Simulation summary

Formula, Case, Functional, Remark, Result
CCHCCH(O)CH2CH2CC(ads) → CCCH2CH2CH(C)O(ads) + CHC(ads) on Ir(100), -, rev-vdW-DF2, -, "C···C distance in the TS, breaking bond 2.08 Å; abs(ν_imag) at the TS, rigid slab 390 cm^-1; net adsorbate charge at the transition state from Bader analysis -1.42 e; zero-point vibrational energy correction to the forward reaction barrier -0.10 eV"
reaction MoO(PhEt)* → Mo(PhEt)* + O* on Mo(321) precovered with 13.2 O per nm², "1.67 nm² cell, PhEt: ethylbenzene", r2SCAN+rVV10//rev-vdW-DF2, "the same calculation in rev-vdW-DF2 missed its lab check on clean surfaces' barriers; the layer has a lower arrangement that the search missed; the barrier may be too high, as the path starts above the reactants' lowest state", activation barrier relative to the adsorbed reactant 2.00 eV
clean Pt(111) single-crystal surface, "ordered monolayer of the phosphonic acid C12H11O3P (R-PO(OH)2 → RPO3H* + ½ H2, R = biphenyl-4-yl), 4.28 molecules/nm², 2 per cell", optB88-vdW on rev-vdW-DF2 geometries, this kind of calculation missed its lab check; such changes were mostly too negative; noisy by about 0.05 eV, change in work function after coating (Δφ) -2.05 eV
gas-phase ion-pair formation e⁻ + Ti(OMe)3(OSiMe3) → Ti(OMe)3⁺ + OSiMe3⁻ + e⁻, -, ωB97M-V//ωB97X-D3(BJ), not checked against measurements, thermochemical onset at 0 K 8.55 eV
bilayer of GaSe-type Ga2SeTe (Se-Ga-Ga-Te from the bottom) on ZrSe2 sliding from AbC AccA to AbC BaaB stacking, "stacking listed bottom to top, anions in uppercase, layers strained to a common in-plane lattice constant", rev-vdW-DF2, not checked against measurements, in-plane lattice parameter a 3.856 Å
V_O with 2 added H near the a-La2O3/a-HfO2 interface, "depth in a-HfO2 = 0.5 Å, relative to interface 1", TASK, one site in one model; a metastable level in HSE06; the glass itself may hold the carrier; the same calculation in HSE06 missed its lab check, -1/-2 trap level above the valence band edge of amorphous La2O3 3.99 eV
"GaSe (3 layers, AbbA CaaC AbbA stacking)", "stacking order: bottom → top, anions: uppercase", rev-vdW-DF2, not checked against measurements; sensitive to the choice of valence shells, per-interface interlayer cohesive energy 15.62 meV/Å²
hydroxylated (0001) surface of α-Al2O3 with a bridging OH density of 15.3 nm⁻², "Ta atom (bonded to 4 N, and to O of the surface) of intact adsorbed Ta(NtBu)(NMe2)3, coverage 0.73 × 10¹⁴ cm⁻²", HSE06 ΔSCF on r2SCAN+rVV10 geometries, "its lab check passed, but had no case like this; its calibration, in a metal, may not carry over; less sure for a transition metal in a compound", "Ta 4f7/2 core-level binding energy (CLBE, from the surface's pre-adsorption vacuum level, aligned to one measured peak) 28.44 eV"
(0001) face of beta-Si3N4 carrying 6.0 NH2 sites and 6.0 NH sites per nm², "band of the antisymmetric N-H stretch of weakly hydrogen-bonded NH2 bonded to Si (one mode per cell) at the reacting site after the step N-H* + N-HfCl3* → (N)2HfCl2* + HCl (earlier: HfCl4 binds at N-H and loses Cl as HCl), 1.5 nm² supercell", r2SCAN+rVV10, the product may have lower forms, mean bond length ⟨r⟩ of the stretching bonds 1.007 Å; Cartesian interatomic force constant along the bond 42.8 eV/Å²; H···Cl/N hydrogen-bond distance 2.42 Å
bare zinc-blende ZnS(110), "O atom (bonded to S and Zn of the surface; O-surface S 1.65 Å, O-surface Zn 1.99 Å) of reacted O3 (split into 3 × O (on S and Zn)), coverage 0.82 × 10¹⁴ cm⁻²", HSE06 ΔSCF on r2SCAN+rVV10 geometries, not checked against measurements; other products may be lower, O 1s core-electron binding energy shift (ΔCEBE) relative to O bound to O in an isolated O3 molecule -5.27 eV
the gas-phase ion-pair formation e⁻ + BCl2(StBu) → BCl2⁻ + StBu⁺ (rearranged) + e⁻, -, CCSD(T)//ωB97X-D3(BJ), not checked against measurements, thermochemical onset at 0 K 9.43 eV
Al vacancy in the interfacial region of pseudomorphic Al0.25Ga0.75N on GaN(0001), "3.5 Å from interface 2 into the Al0.25Ga0.75N facing the N-polar (000-1) face of GaN, bonded to 4 N", r²SCAN, one site in one model; a broken-symmetry spin state; the same calculation in HSE06 missed its lab check, effective correlation energy U for defect charge q = 0 0.93 eV
the reaction H2* + Cl* → HCl* + H* on Sc/Si-terminated ScSi(010) (axes c < a < b), -, RPBE//rev-vdW-DF2, "freeing the products takes more than this barrier; probably too high; no saddle, and the path may rise further; a reactant or product has no intact minimum", "maximum energy along the proposed reaction path, relative to the separately adsorbed reactants 1.97 eV"
amorphous InGaZnO4 (cooled at 3 K/ps), "Zn atom (bonded to 4 O; 3.00 Å from the defect) at interstitial H (charge -1; as H on metal; nearest metals Zn at 1.6 Å, Ga at 1.7 Å, Zn at 3.0 Å, Ga at 3.2 Å and In at 3.3 Å)", r²SCAN, "not checked against measurements; a learned potential made the glass; usually not the lowest form at this charge; without the cell's charged background, about 0.2 eV higher per unit of positive charge; with the core hole its sign may differ", "initial-state Zn 1s core-level binding energy shift relative to the Zn average in the defect-free film -0.08 eV; Zn 1s binding energy shift in the initial-state approximation, relative to the same atom without the defect -0.16 eV"
N2O* → N2* + O* on Ru(0001) precovered with 9.8 O/nm², 1.02 nm² surface supercell, harmonic transition-state theory on RPBE//rev-vdW-DF2, "the barrier may be too high, as the path starts above the reactants' lowest state", "log10(k1/s⁻¹), forward step, T = 200 °C 5.0; log10(k1/s⁻¹), forward step, T = 300 °C 6.2; log10(k1/s⁻¹), forward step, T = 400 °C 7.1; log10 of the reverse rate constant in s⁻¹ at 300 °C, per site at unit coverages -10.9; log10 of the reactive sticking probability at 300 °C, assuming no blocking by the layer -9.0"
gaseous SiO, name: silicon monoxide, binary-encounter-Bethe (BEB) theory on G0W0 levels//ωB97X-D3(BJ), not checked against measurements, ionization rate constant Kiz for Maxwellian electrons at Te = 2 eV 8.6e-17 m³/s; ionization rate constant Kiz for Maxwellian electrons at Te = 3 eV 8.6e-16 m³/s; ionization rate constant Kiz for Maxwellian electrons at Te = 5 eV 6.2e-15 m³/s; ionization rate constant Kiz for Maxwellian electrons at Te = 10 eV 3.3e-14 m³/s